Calculated properties

According to HSE06 hybrid DFT, Ti3Cr2C2N3 (I4mm) has a magnetic moment per atom of 0.52 μ_B/atom. At the vdW-DF-C09 level, CoCr$_{2}$Se$_{4}$ (C2/m) (+3% biaxial strain in the (001) plane, other dimensions held) shows a magnetic moment per atom of 1.01 μ_B/atom. At the r2SCAN meta-GGA level, TaFe$_{7}$ (Fm$\bar{3}$m) (on the lattice of TaPd7) shows a magnetic moment per atom of 2.34 μ_B/atom. According to DFT (PBEsol), Ir$_{3}$RhCo$_{6}$ (P3m1) has a magnetic moment per atom of 1.01 μ_B/atom.